DFT results

Compound & Space group & Case & Method & Remark & Substitution energy [eV] \\
\hline
tetragonal PdCuAl$_{2}$ & P4/mmm & Pt-for-Cu substitution, 1 in 8 & GAM & doubtful: it includes the strain energy of another functional's geometry & -1.42 \\
SrGaSiH & P3m1 & Ge substituting for Ga, 1 in 9 & GGA-PBEsol & doubtful & 0.82 \\